compound; symmetry; case; functional; remark; result
Co3Hf2Si4; P-3m1, No. 164; -; PET-OMat-S (machine-learned potential); -; "Voigt–Reuss–Hill shear modulus 40.22 GPa; polycrystalline Young's modulus (Hill) 110.1 GPa; second-order elastic constant C11 192.7 GPa; second-order elastic constant C12 97.09 GPa; second-order elastic constant C13 125.2 GPa; second-order elastic constant C33 179.0 GPa"
MoTiS2Se2; P3m1, No. 156; uniaxial ε_[11-20] = +3%, ε_⊥ = 0; GFN1-xTB (tight binding); doubtful: it relaxed to a cell whose proportions differ from the given one's by over 8%; "strain energy 6.144 meV/atom; uniaxial stress (+ tensile, − compressive) 3.338 GPa"
Ga4Tl4Se7Te; P3m1, No. 156; -; HSE06+D3(BJ); doubtful: it includes the strain energy of another functional's geometry; heat of formation -0.36 eV/atom
Ru3Ir2Ni2; R-3m; -; DFT-PBEsol; -; atomic volume 12.9 A^3/atom